Calculated properties

r2SCAN+rVV10 predicts that AuFrH2 in R-3m has a field gradient Vzz (Au) of -102 ×10²¹ V/m², a field gradient's asymmetry (Au) of 0.00, a quadrupole coupling size (Au) of 1354 MHz and a highest NQR line (Au) of 677 MHz. DFT (r2SCAN) gives Na3Li3HgCl8 in R-3m a field gradient Vzz (Hg) of 3.05 ×10²¹ V/m², a field gradient's asymmetry (Hg) of 0.00, a quadrupole coupling size (Hg) of 28.5 MHz and a highest NQR line (Hg) of 14.3 MHz. DFT (r2SCAN) gives CaZrTiIr2 in I-4m2 a field gradient Vzz (Ir) of -28.0 ×10²¹ V/m², a field gradient's asymmetry (Ir) of 0.22, a quadrupole coupling size (Ir) of 552 MHz and a highest NQR line (Ir) of 278 MHz. DFT (r2SCAN) gives Ti3NiPt2 in Cmmm a field gradient Vzz (Pt) of -5.83 ×10²¹ V/m² and a field gradient's asymmetry (Pt) of 0.06. DFT (r2SCAN) predicts that AuCa2Sn in P4/mmm has a field gradient Vzz (Au) of 10.6 ×10²¹ V/m² and a field gradient's asymmetry (Au) of 0.00. r2SCAN+rVV10 predicts that AuLa4Te3 in Cmmm has a field gradient Vzz (Au) of -22.6 ×10²¹ V/m², a field gradient's asymmetry (Au) of 0.88, a quadrupole coupling size (Au) of 299 MHz and a highest NQR line (Au) of 168 MHz. r2SCAN+rVV10 gives BrF2HgK in P21/m a field gradient Vzz (Hg) of -25.5 ×10²¹ V/m² and a field gradient's asymmetry (Hg) of 0.84. DFT (r2SCAN) predicts that AuCu3Zn3 in P-1 has a field gradient Vzz (Au) of 3.06 ×10²¹ V/m², a field gradient's asymmetry (Au) of 0.85, a quadrupole coupling size (Au) of 40.5 MHz and a highest NQR line (Au) of 22.6 MHz. r2SCAN+rVV10 gives La2PtTe in R3m a field gradient Vzz (Pt) of 5.93 ×10²¹ V/m² and a field gradient's asymmetry (Pt) of 0.00. r2SCAN+rVV10 gives AuCl5S in P21/c a field gradient Vzz (Au) of 8.85 ×10²¹ V/m², a field gradient's asymmetry (Au) of 0.80, a quadrupole coupling size (Au) of 117 MHz and a highest NQR line (Au) of 64.6 MHz. DFT (r2SCAN) predicts that IrLa8Ru3 in Cm has a field gradient Vzz (Ir) of 11.8 ×10²¹ V/m², a field gradient's asymmetry (Ir) of 0.64, a quadrupole coupling size (Ir) of 234 MHz and a highest NQR line (Ir) of 125 MHz. DFT (r2SCAN) gives IrRh4Ti in Cmmm a field gradient Vzz (Ir) of -10.8 ×10²¹ V/m² and a field gradient's asymmetry (Ir) of 0.43.